{"compound": "tetragonal YPO4(110) deposited on cubic LaP(100)", "method": "r2SCAN+rVV10", "work of separation [J m-2]": 0.671, "shortest nearest-neighbour distance across the interface [angstrom]": 2.47, "interface dipole Δ [eV]": 0.500}
{"compound": "ZrNiAl", "space_group": "P-62m", "method": "DFT (r2SCAN)", "bulk modulus B [GPa]": 148}
{"compound": "Im-3m Nb(110) on P63mc BeO(10-10), fit 2", "method": "r2SCAN+rVV10 with HSE06 band edges", "remark": "this method failed a lab check: a barrier's change between two metals on one substrate", "barrier height Φ_Bn [eV]": 4.60, "barrier height Φ_Bp [eV]": 4.99}
{"compound": "orthorhombic Sr3Sn2O7(001) deposited on tetragonal CuGaSe2(103)", "method": "r2SCAN+rVV10", "work of separation [J m-2]": 1.44, "shortest nearest-neighbour distance across the interface [angstrom]": 1.83, "interface dipole Δ [eV]": -1.03}
{"compound": "BaO-terminated cubic perovskite-structured BaZrO3(001) covered by Ti(0001)", "method": "r2SCAN+rVV10", "remark": "this method failed a lab check: a work of adhesion's change between two substrates", "work of separation [J m-2]": 1.44, "interfacial work of adhesion (bounded above by 2γ of the metal) [J m-2]": 1.44, "equilibrium contact angle [degrees]": 114}
{"compound": "cubic ZnSe(110) deposited on cubic AlP(110)", "method": "r2SCAN+rVV10", "work of separation [J m-2]": 1.72, "shortest nearest-neighbour distance across the interface [angstrom]": 2.31, "interface dipole Δ [eV]": -0.0925}
{"compound": "P6/mmm YbSi2(11-20) on Fm-3m Ag(110)", "method": "r2SCAN+rVV10", "work of separation [J m-2]": 1.79, "shortest nearest-neighbour distance across the interface [angstrom]": 2.40, "contact potential across the interface [eV]": -0.264}
{"compound": "potassium hexafluoroniobate (KNbF6)", "space_group": "P42/mcm", "method": "DFT (r2SCAN)", "bulk modulus B [GPa]": 22}
{"compound": "L10 NbIr(101) deposited on rhombohedral Ga2O3(01-12), coincidence cell 2", "method": "r2SCAN+rVV10", "remark": "this method failed a lab check: work of separation", "work of separation [J m-2]": 2.32}
{"compound": "Bi2SeS2", "space_group": "Pnma", "method": "hybrid DFT (HSE06)", "theoretical min. direct gap [eV]": 1.92}
{"compound": "fcc Ag(111) deposited on hexagonal MoS2(0001), coincidence cell 2", "method": "r2SCAN+rVV10", "shortest nearest-neighbour distance across the interface [angstrom]": 2.69, "interface dipole Δ [eV]": -0.0496}
{"compound": "I4/mmm Ba3In2O6(001) on Fm-3m NaI(100)", "method": "r2SCAN+rVV10 with HSE06 band edges", "valence-band edge of Ba3In2O6 above that of NaI [eV]": 0.345, "conduction-band edge of Ba3In2O6 above that of NaI [eV]": -2.01}
{"compound": "cubic PbTe(110)/cubic Na2S(110) heterointerface, coincidence cell 2", "method": "r2SCAN+rVV10 with HSE06 band edges", "valence-band edge of PbTe above that of Na2S [eV]": 1.84, "conduction-band edge of PbTe above that of Na2S [eV]": -1.36}
{"compound": "InNbO3", "space_group": "R-3", "method": "DFT (r2SCAN)", "formation energy from the elements [eV per atom]": -2.29}
{"compound": "Ti2AlC/GaSb(001)", "method": "DFT (r2SCAN)", "interfacial energy per unit area (γ_int) [J m-2]": -0.107}
{"compound": "hexagonal Dy(0001) deposited on bcc V(110), coincidence cell 4", "method": "r2SCAN+rVV10", "work of separation [J m-2]": 3.29, "shortest nearest-neighbour distance across the interface [angstrom]": 2.81, "contact potential across the interface [eV]": -1.63}
{"compound": "β-YSF(0001) deposited on emplectite BiCuS2(100)", "method": "r2SCAN+rVV10", "work of separation [J m-2]": 0.612, "shortest nearest-neighbour distance across the interface [angstrom]": 2.54, "interface dipole Δ [eV]": 1.48}
{"compound": "half-Heusler YPtSb(110) deposited on zinc-blende BeTe(110)", "method": "r2SCAN+rVV10", "work of separation [J m-2]": 0.765, "shortest nearest-neighbour distance across the interface [angstrom]": 2.25, "interface dipole Δ [eV]": -0.543}
{"compound": "tetragonal CuGaS2(110)/rock-salt MgO(100) heterointerface", "method": "r2SCAN+rVV10 with HSE06 band edges", "valence-band edge of CuGaS2 above that of MgO [eV]": 1.49, "conduction-band edge of CuGaS2 above that of MgO [eV]": -3.02}
{"compound": "PtSc/amorphous ZrO2 interface", "method": "r2SCAN with HSE06 band edges", "remark": "a learned potential made the glass; doubtful", "barrier height Φ_Bp [eV]": 4.23}
{"compound": "SiO2(100) [P41212]/cubic SrO(100) heterointerface, coincidence cell 2", "method": "r2SCAN+rVV10 with HSE06 band edges", "valence-band edge of SiO2 above that of SrO [eV]": -1.55, "conduction-band edge of SiO2 above that of SrO [eV]": 1.23}
{"compound": "ZrO2(−111) (baddeleyite type) covered by Na(110)", "method": "r2SCAN+rVV10", "interface spacing [angstrom]": 1.65}
{"compound": "cubic GaN(100) deposited on cubic NaF(100)", "method": "r2SCAN+rVV10", "work of separation [J m-2]": 0.926, "shortest nearest-neighbour distance across the interface [angstrom]": 2.27, "interface dipole Δ [eV]": 2.56}
{"compound": "rhombohedral KErTe2(11-20) deposited on tetragonal PtS(112)", "method": "r2SCAN+rVV10", "work of separation [J m-2]": 0.959, "shortest nearest-neighbour distance across the interface [angstrom]": 2.63, "interface dipole Δ [eV]": -1.01}
{"compound": "Fddd SrN6(001) on Pnma Mg2SiO4(101)", "method": "r2SCAN+rVV10", "work of separation [J m-2]": 1.18, "shortest nearest-neighbour distance across the interface [angstrom]": 2.18, "interface dipole Δ [eV]": 1.53}
{"compound": "SrHf0.5Ge0.5O3/KNb0.75Sb0.25O3 heterostructure grown on KNb0.75Sb0.25O3(001)", "method": "a dielectric-dependent hybrid with spin–orbit coupling", "valence-band edge of SrHf0.5Ge0.5O3 above that of KNb0.75Sb0.25O3 [eV]": -0.0701, "theoretical band gap E_g of SrHf0.5Ge0.5O3 [eV]": 6.97, "theoretical band gap E_g of KNb0.75Sb0.25O3 [eV]": 3.20}
{"compound": "orthorhombic Sr3Sn2O7(100) deposited on cubic InP(100)", "method": "r2SCAN+rVV10", "work of separation [J m-2]": 0.987, "shortest nearest-neighbour distance across the interface [angstrom]": 2.16, "interface dipole Δ [eV]": -1.91}
{"compound": "cubic TaN(100) deposited on orthorhombic Cu3Sn(001)", "method": "r2SCAN+rVV10", "work of separation [J m-2]": 1.72, "shortest nearest-neighbour distance across the interface [angstrom]": 2.66, "contact potential across the interface [eV]": -1.59}
{"compound": "In0.1875Ga0.8125As/GaAs0.5P0.5 on GaAs(001)", "method": "HSE06 with spin–orbit coupling", "conduction-band edge of GaAs0.5P0.5 above that of In0.1875Ga0.8125As [eV]": 0.477, "valence-band edge of In0.1875Ga0.8125As above that of GaAs0.5P0.5 [eV]": 0.223, "theoretical band gap E_g of In0.1875Ga0.8125As [eV]": 1.03, "theoretical band gap E_g of GaAs0.5P0.5 [eV]": 1.73}
{"compound": "tetragonal ZnGa2Se4(100)/tetragonal ZnP2(001) heterointerface", "method": "r2SCAN+rVV10 with HSE06 band edges", "valence-band edge of ZnGa2Se4 above that of ZnP2 [eV]": -0.800, "conduction-band edge of ZnGa2Se4 above that of ZnP2 [eV]": -0.497}
{"compound": "Ga3Ir/amorphous ZrO2 interface", "method": "DFT (r2SCAN)", "remark": "a learned potential made the glass", "Φ_m of the separated electrode [eV]": 4.18, "unrelaxed work of separation [J m-2]": 0.823}
{"compound": "In0.1875Al0.75Ga0.0625As0.625P0.375/Al0.1875Ga0.8125As heterostructure grown on GaAs(001)", "method": "HSE06 with spin–orbit coupling", "conduction-band edge of Al0.1875Ga0.8125As above that of In0.1875Al0.75Ga0.0625As0.625P0.375 [eV]": 0.0220, "valence-band edge of In0.1875Al0.75Ga0.0625As0.625P0.375 above that of Al0.1875Ga0.8125As [eV]": -0.444, "theoretical band gap E_g of In0.1875Al0.75Ga0.0625As0.625P0.375 [eV]": 1.96, "theoretical band gap E_g of Al0.1875Ga0.8125As [eV]": 1.53}